r2SCAN+rVV10 predicts that Ba$_3$CeS$_7$ [Imm2, orthorhombic] has an energy of formation of -1.97 eV per atom.

PBE force theorem gives Mg$_3$Mn$_2$TiO$_6$ [C2, monoclinic] (transition: Curie) a Curie-Weiss temperature by the force theorem of -485 K.